When cubic SrTiO3 (Pm-3m) doped with Ce on 6.25% of the Ti sites (1.0×10²¹ cm⁻³) (periodic array of neutral dopants, at the undoped r2SCAN lattice, site symmetry m-3m) is calculated with DFT (r2SCAN) (remark: not checked against measurements; forms that distort the whole host were lower), the interatomic distance from Ce averaged over its first nearest neighbors (1NN) is 2.119 angstrom, the Ce displacement from the substitutional site is 0.00 angstrom and the average first-nearest-neighbor (1NN) distance at the host site prior to substitution is 1.953 angstrom.